Calculated properties

Within AM05, LiCsSO$_{4}$ (#216) is found to have a Hill shear modulus of 19.07 GPa, a Young's modulus (Voigt–Reuss–Hill average) of 48.85 GPa, an elastic constant C$_{11}$ of 55.14 GPa, an elastic constant C$_{12}$ of 28.19 GPa and an elastic constant C$_{44}$ of 24.06 GPa.